Simulation summary

With PET-OMAD-S (machine-learned potential), we obtain for Cs1 P1 Pb1 in R3m, no. 160 a bulk elastic modulus of 21 GPa.
Calculations on Ir3 Ru3 V2 in R-3m, no. 166 ((1+1) SL) with MACE-MPA-0 (machine-learned potential) yield a bulk elastic modulus of 308 GPa.
With EAM (force field), we obtain for Al1 Co1 Pt1 Ta1 in Pmma, no. 51 a bulk elastic modulus of 172 GPa.
Calculations on Co2 Fe1 Mn4 Pd4 Pt1 in P1, no. 1 ((2+2) SL) with MACE-MPA-0 (machine-learned potential) (remark: not the ground state) yield a bulk elastic modulus of 129 GPa.
Calculations on Pt2CuIn in I4/mmm with SevenNet-l3i5 (machine-learned potential) yield a bulk elastic modulus of 168 GPa.
With MACE-MPA-0 (machine-learned potential), we obtain for Mn6 O1 in P-31m, no. 162 a bulk elastic modulus of 67 GPa.
Calculations on Cu2 Mo1 Ta1 Ti2 in P4mm, no. 99 ((1+1) SL) with SevenNet-l3i5 (machine-learned potential) yield a bulk elastic modulus of 166 GPa.
With PET-OMAD-S (machine-learned potential), we obtain for Pd5 Ta1 in C2/m, no. 12 a bulk elastic modulus of 208 GPa.
With PBEsol, we obtain for SrPtSnSiGe in P4mm (1 + 1 superlattice) a bulk elastic modulus of 87 GPa.
With MACE-MPA-0 (machine-learned potential), we obtain for Ag1 Cs3 Cu1 I1 in Pmma, no. 51 ((2+2) SL) a bulk elastic modulus of 9 GPa.
In the lab, ZnO (P63mc) shows a bulk modulus of 139.4 GPa (wurtzite). With r2SCAN, we obtain for wurtzite ZnO a bulk elastic modulus of 150 GPa.
Calculations on Na1 Rh1 Se2 in R-3m, no. 166 with PET-OMat-S (machine-learned potential) yield a bulk elastic modulus of 53 GPa.
Calculations on Bi1 Hf1 Sb1 in P4/nmm, no. 129 ((1+1) SL) with PBEsol yield a bulk elastic modulus of 87 GPa.
Calculations on Al1 Co1 Ge1 in P4/nmm, no. 129 with PET-OMat-S (machine-learned potential) yield a bulk elastic modulus of 120 GPa.
With SevenNet-0 (machine-learned potential), we obtain for As2 Sr1 Zr1 in P6$_3$/mmc, no. 194 a bulk elastic modulus of 59 GPa.
Calculations on Co1 Se3 V1 in P2$_1$/m, no. 11 with MACE-MPA-0 (machine-learned potential) yield a bulk elastic modulus of 55 GPa.
Calculations on O2 Pb3 Sn2 Sr3 in R-3m, no. 166 ((1+1) SL) with SevenNet-0 (machine-learned potential) yield a bulk elastic modulus of 56 GPa.
Calculations on Au1 Bi2 Cu1 Sr4 in P4/nmm, no. 129 ((2+2) SL) with PET-MAD-S 1.6+D3(BJ) (machine-learned potential) yield a bulk elastic modulus of 34 GPa.
Calculations on Au2 Co1 Cu2 In2 Ni1 in P-4m2, no. 115 ((1+1) SL) with MACE-MPA-0 (machine-learned potential) (remark: not the ground state; doubtful: it relaxed to a cell whose proportions differ from the given one's by over 8%) yield a bulk elastic modulus of 130 GPa.
With PET-MAD-S 1.6 (machine-learned potential), we obtain for Au1 Cd2 In2 Rh1 in P4/mmm, no. 123 ((2+2) SL) a bulk elastic modulus of 76 GPa.
Calculations on Al2SbAs in P-6m2 (3 + 3 superlattice) with PBEsol yield a bulk elastic modulus of 76 GPa.
Calculations on Mn2Rh2Co2AlGa in P-4m2 (1 + 1 superlattice) with r2SCAN yield a bulk elastic modulus of 168 GPa.
With PET-OMat-S (machine-learned potential), we obtain for ordered Hf$_{0.5}$Ti$_{0.5}$CoB$_3$ in C2/m, no. 12 ((2+2) SL) a bulk elastic modulus of 256 GPa.
With PBEsol, we obtain for Cd4 Co1 Cu3 in P4/mmm, no. 123 a bulk elastic modulus of 115 GPa.
With HSE06, we obtain for ordered Al$_{0.5}$Ga$_{0.5}$N in P3m1, no. 156 ((2+2) SL) a bulk elastic modulus of 205 GPa.
With MEAM (force field), we obtain for Co1 Fe3 in Pmmn, no. 59 a bulk elastic modulus of 206 GPa.
With PET-OMat-S (machine-learned potential), we obtain for Hf3 Nb3 Sn2 in R32, no. 155 ((1+1) SL) a bulk elastic modulus of 124 GPa.
In the lab, SnO2 (P42/mnm) shows a bulk modulus of 205 GPa. With r2SCAN, we obtain for fluorite-type SnO$_2$ a bulk elastic modulus of 228 GPa.
Calculations on HfTiCr4 in Pmma (2 + 2 superlattice) with PET-OMat-S (machine-learned potential) yield a bulk elastic modulus of 194 GPa.
Calculations on Ba2 Bi1 Cu1 Pt1 Sb1 in P3m1, no. 156 ((2+2) SL) with PET-MAD-S 1.6 (machine-learned potential) yield a bulk elastic modulus of 51 GPa.
When CdSe (P63mc) is measured, the bulk modulus is 55 GPa. With r2SCAN, we obtain for sphalerite-type CdSe a bulk elastic modulus of 52 GPa.
Calculations on ordered CuIn$_{0.5}$Ga$_{0.5}$O$_2$ in R-3m, no. 166 ((1+1) SL) with SevenNet-0 (machine-learned potential) yield a bulk elastic modulus of 138 GPa.